Computed values

Ga3AlP2Sb2 (space group C2)
functional: PBEsol
computed widest gap near the Fermi level: 0.882 eV
computed gap between filled and empty levels: 0.882 eV

CoAu5In4 (space group #8)
functional: r2SCAN
lowest optical phonon at the zone centre (negative if imaginary): 16.54 cm⁻¹

Pt3Cu2 (1 1 0) surface (space group #83), 17.2 Å slab
functional: HSE06
density of states within about 0.2 eV of the Fermi level: 0.549 states/eV per atom

CsCdAs (1 0 0) surface (space group #129), 6.9 Å slab
functional: r2SCAN+rVV10
surface energy: 0.5 J/m²

Zr5In3 (1 1 0) surface (space group #69), 12.7 Å slab
functional: HSE06
density of states within about 0.2 eV of the Fermi level: 0.844 states/eV per atom

Cd2Sn2PSb3 (space group #5)
functional: PBEsol
lattice constant a: 13.96 Å
lattice constant b: 6.388 Å
lattice constant c: 6.322 Å

Au4ZnGe (1 0 0) surface (space group #70), 9.4 Å slab
functional: PBEsol
remark: doubtful
density of states within about 0.2 eV of the Fermi level: 0.287 states/eV per atom

BaAg2Al (space group P63/mmc), (10-10) surface, 7.9 Å film
functional: r2SCAN
remark: doubtful
density of states within about 0.2 eV of the Fermi level: 0.695 states/eV per atom